DFT (r2SCAN) gives W_i in rutile magnesium fluoride a distance from the W atom to its nearest neighbour, F (charge -2) of 2.30 Å.